Simulation summary

RbNdTe4 (P4/nbm, #125); DFT-r2SCAN; phonon thermal conductivity κph in the direction where it is highest, from the Boltzmann equation with r2SCAN at 300 K: 1.41 W/m·K
CeSiO4 (I41/amd); DFT-r2SCAN; phonon thermal conductivity κph in the direction where it is highest, from the Boltzmann equation with r2SCAN at 300 K: 13.01 W/m·K
K2PtC2 (P-3m1, #164); DFT-r2SCAN; phonon thermal conductivity κph in the direction where it is highest, from the Boltzmann equation with r2SCAN at 300 K: 21.07 W/m·K
BeRh2O4 (Pnma, #62); DFT-r2SCAN; phonon thermal conductivity κph in the direction where it is highest, from the Boltzmann equation with r2SCAN at 300 K: 74.92 W/m·K; r2SCAN isotope effect P = (κ_pure − κ_nat)/κ_nat on the lattice thermal conductivity at 300 K: 0.48 %
Ti3SnO8 (P2, #3); DFT-r2SCAN; phonon thermal conductivity κph in the direction where it is highest, from the Boltzmann equation with r2SCAN at 300 K: 9.53 W/m·K
Al4SiC4 (P63mc); r2SCAN+rVV10; phonon thermal conductivity κph in the direction where it is highest, from the Boltzmann equation with r2SCAN at 300 K: 33.59 W/m·K
antifluorite Mg2C; DFT-r2SCAN; phonon thermal conductivity κph in the direction where it is highest, from the Boltzmann equation with r2SCAN at 300 K: 30.70 W/m·K
CuGaTeS (Cc), temperature: 300; r2SCAN+rVV10; phonon thermal conductivity κph in the direction where it is highest, from the Boltzmann equation with r2SCAN at 300 K: 9.89 W/m·K; average LTC at 300 K excluding isotope scattering, from r2SCAN Boltzmann transport calculations: 8.99 W/m·K; 4ph scattering rate Γ_4ph normalised by the total rate for heat-carrying modes at 300 K (BTE with r2SCAN force constants): 12.4 %; phonon MFP at 50% of cumulative κL at 300 K from the Boltzmann transport equation with r2SCAN: 157.4 nm; κL along a at 300 K (BTE, r2SCAN): 8.82 W/m·K; BTE-calculated b-direction phonon thermal conductivity κph at 300 K in r2SCAN: 7.82 W/m·K
Zn2Sn2Sb3P (C2, #5); DFT-r2SCAN; phonon thermal conductivity κph in the direction where it is highest, from the Boltzmann equation with r2SCAN at 300 K: 10.76 W/m·K
LiInSnO4 (Imma, #74); DFT-r2SCAN; phonon thermal conductivity κph in the direction where it is highest, from the Boltzmann equation with r2SCAN at 300 K: 10.83 W/m·K
CuBe2GaTe4 (I-4, #82), temperature: 300; DFT-r2SCAN; phonon thermal conductivity κph in the direction where it is highest, from the Boltzmann equation with r2SCAN at 300 K: 18.16 W/m·K; average LTC at 300 K excluding isotope scattering, from r2SCAN Boltzmann transport calculations: 18.51 W/m·K; 4ph scattering rate Γ_4ph normalised by the total rate for heat-carrying modes at 300 K (BTE with r2SCAN force constants): 9.0 %; phonon MFP at 50% of cumulative κL at 300 K from the Boltzmann transport equation with r2SCAN: 226.6 nm; κL along a at 300 K (BTE, r2SCAN): 18.16 W/m·K; BTE-calculated b-direction phonon thermal conductivity κph at 300 K in r2SCAN: 18.16 W/m·K
Lu2Te3 (Fddd, #70); DFT-r2SCAN; phonon thermal conductivity κph in the direction where it is highest, from the Boltzmann equation with r2SCAN at 300 K: 2.52 W/m·K; r2SCAN isotope effect P = (κ_pure − κ_nat)/κ_nat on the lattice thermal conductivity at 300 K: 0.45 %
pyrite-type CdS2; DFT-r2SCAN; phonon thermal conductivity κph in the direction where it is highest, from the Boltzmann equation with r2SCAN at 300 K: 2.84 W/m·K
Mg3WN4 (Pmn2_1, #31); DFT-r2SCAN; phonon thermal conductivity κph in the direction where it is highest, from the Boltzmann equation with r2SCAN at 300 K: 40.50 W/m·K
Zn2OSe (I-42d, #122); DFT-r2SCAN; phonon thermal conductivity κph in the direction where it is highest, from the Boltzmann equation with r2SCAN at 300 K: 12.27 W/m·K
Zn2Ge3O8 (P4_332, #212); DFT-r2SCAN; phonon thermal conductivity κph in the direction where it is highest, from the Boltzmann equation with r2SCAN at 300 K: 10.88 W/m·K